[DFT (r2SCAN)] ScZr4N5 (space group I4/m): Bader partial charge averaged over Sc sites = 1.78 e, Bader partial charge averaged over Zr sites = 2.01 e, Bader partial charge averaged over N sites = -1.96 e
[r2SCAN+rVV10] KAg2NbSe4 (space group Ama2): Bader partial charge averaged over K sites = 0.88 e, Bader partial charge averaged over Ag sites = 0.23 e, Bader partial charge averaged over Nb sites = 1.62 e, Bader partial charge averaged over Se sites = -0.74 e
[r2SCAN+rVV10] Ba2PdSe (space group Cmcm): Bader partial charge averaged over Ba sites = 1.30 e, Bader partial charge averaged over Pd sites = -1.18 e, Bader partial charge averaged over Se sites = -1.43 e
[DFT (r2SCAN)] NbSi (space group Cmcm): Bader partial charge averaged over Nb sites = 0.93 e, Bader partial charge averaged over Si sites = -0.93 e
[r2SCAN+rVV10] SrF (strontium monofluoride) (space group P4/nmm): Bader partial charge averaged over Sr sites = 0.91 e, Bader partial charge averaged over F sites = -0.90 e
[DFT (r2SCAN)] BaCa2Ti2H14 (space group I4/mmm): Bader partial charge averaged over Ba sites = 1.53 e, Bader partial charge averaged over Ca sites = 1.52 e, Bader partial charge averaged over Ti sites = 1.71 e, Bader partial charge averaged over H sites = -0.57 e
[DFT (r2SCAN)] ThMgAsN (space group R-3m): Bader partial charge averaged over Th sites = 2.36 e, Bader partial charge averaged over Mg sites = 1.60 e, Bader partial charge averaged over As sites = -2.19 e, Bader partial charge averaged over N sites = -1.76 e
[r2SCAN+rVV10] Bi2Sn4Se7 (space group C2/m): Bader partial charge averaged over Bi sites = 1.09 e, Bader partial charge averaged over Sn sites = 0.93 e, Bader partial charge averaged over Se sites = -0.84 e
[r2SCAN+rVV10] C14H16N2OPd (space group P-1): Bader partial charge averaged over N sites = -1.28 e, Bader partial charge averaged over H sites = 0.05 e, Bader partial charge averaged over Pd sites = 0.52 e, Bader partial charge averaged over C sites = 0.18 e, Bader partial charge averaged over O sites = -1.25 e
[DFT (r2SCAN)] Ca3Au5Zn6 (space group Pmmn): Bader partial charge averaged over Ca sites = 1.44 e, Bader partial charge averaged over Au sites = -1.11 e, Bader partial charge averaged over Zn sites = 0.21 e
[r2SCAN+U] RbCo2O4 (space group Pmmn): Bader partial charge averaged over Rb sites = 0.88 e, Bader partial charge averaged over Co sites = 1.58 e, Bader partial charge averaged over O sites = -1.01 e
[DFT (r2SCAN)] La2Ni4Ga3Al (space group P-4m2): Bader partial charge averaged over La sites = 1.50 e, Bader partial charge averaged over Ni sites = -0.91 e, Bader partial charge averaged over Ga sites = -0.18 e, Bader partial charge averaged over Al sites = 1.17 e
[r2SCAN+U] Ca3Co3(AsO4)4 (space group P21/c): Bader partial charge averaged over Ca sites = 1.67 e, Bader partial charge averaged over Co sites = 1.43 e, Bader partial charge averaged over As sites = 2.81 e, Bader partial charge averaged over O sites = -1.28 e
[DFT (r2SCAN)] Sc2Rh5ZnSi2 (space group P4/mbm): Bader partial charge averaged over Sc sites = 1.67 e, Bader partial charge averaged over Rh sites = -1.04 e, Bader partial charge averaged over Zn sites = 0.28 e, Bader partial charge averaged over Si sites = 0.78 e
[r2SCAN+rVV10] Tl2SnAs2Se6 (space group P-3): Bader partial charge averaged over Tl sites = 0.59 e, Bader partial charge averaged over Sn sites = 1.35 e, Bader partial charge averaged over As sites = 0.50 e, Bader partial charge averaged over Se sites = -0.59 e
[DFT (r2SCAN)] Hf3CrB7 (space group Cmcm): Bader partial charge averaged over Hf sites = 1.69 e, Bader partial charge averaged over Cr sites = 0.84 e, Bader partial charge averaged over B sites = -0.84 e
[DFT (r2SCAN)] Hf6Al7 (space group R-3m): Bader partial charge averaged over Hf sites = 0.68 e, Bader partial charge averaged over Al sites = -0.59 e
[DFT (r2SCAN)] Sc4Ir3Ga (space group P4/mmm): Bader partial charge averaged over Sc sites = 1.60 e, Bader partial charge averaged over Ir sites = -1.87 e, Bader partial charge averaged over Ga sites = -0.80 e
[DFT (r2SCAN)] LaCoS3 (space group Pnma): Bader partial charge averaged over La sites = 1.88 e, Bader partial charge averaged over Co sites = 0.82 e, Bader partial charge averaged over S sites = -0.90 e
[DFT (r2SCAN)] Y2SiB3 (space group Fmmm): Bader partial charge averaged over Y sites = 1.56 e, Bader partial charge averaged over Si sites = -0.24 e, Bader partial charge averaged over B sites = -0.96 e
[DFT (r2SCAN)] Ca2YCu9 (space group P63/mmc): Bader partial charge averaged over Ca sites = 1.29 e, Bader partial charge averaged over Y sites = 1.72 e, Bader partial charge averaged over Cu sites = -0.48 e
[DFT (r2SCAN)] PdSe (palladium(II) selenide) (space group P42/m): Bader partial charge averaged over Pd sites = 0.21 e, Bader partial charge averaged over Se sites = -0.21 e
[DFT (r2SCAN)] CaY2S4 (space group Cmcm): Bader partial charge averaged over Ca sites = 1.56 e, Bader partial charge averaged over Y sites = 2.04 e, Bader partial charge averaged over S sites = -1.41 e
[r2SCAN+rVV10] Tl2S (space group P31m): Bader partial charge averaged over Tl sites = 0.48 e, Bader partial charge averaged over S sites = -0.96 e